| Formula | Symmetry | Method | Remark | Structural energy difference relative to the P42/mmc form [meV atom⁻¹] |
|---|---|---|---|---|
| PtS | F-43m, No. 216 | PET-OMat-S (machine-learned potential) | - | 445.2 |
| tetrataenite (NiFe) | - | LDA | doubtful: it includes the strain energy of another functional's geometry | -18.66 |